L10 FePt (P4/mmm) (at 4 GPa) was studied in HSE03, where its calculated energy gap equals 0.00 eV.
Within GAM, Mn$_{5}$Te$_{4}$ (I4/m) (spin-unpolarized) is found to have a calculated energy gap of 0.00 eV.
TaVB$_{4}$ (Pmma) was studied in hybrid DFT (HSE06), where its calculated energy gap equals 0.00 eV.
Within evGW0@r²SCAN, S$_{2}$I (C2/m) is found to have a calculated energy gap of 1.63 eV.
Within HSE06+D3(BJ), GaSeBr$_{7}$ (Pc) ([100] axis strained uniaxially by +2%) is found to have a calculated energy gap of 3.14 eV.
KNa$_{2}$YCl$_{6}$ (R3) (+3% (0001) biaxial strain) was studied in MN12-SX, where its calculated energy gap equals 5.96 eV.
Within hybrid DFT (HSE06), In$_{2}$B$_{3}$N$_{5}$ (I$\bar{4}$m2) is found to have a calculated energy gap of 1.70 eV.
CdMg$_{2}$Zn$_{2}$SeTe$_{4}$ (Cm) was studied in optPBE-vdW, where its calculated energy gap equals 0.82 eV.